compound & symmetry & system & theory & theoretical band gap [eV] \\
\hline
cubic Cs$_2$NaIrCl$_6$ & Fm$\bar{3}$m & +0.8% axial strain in the [110] direction & HSE06 & 3.07 \\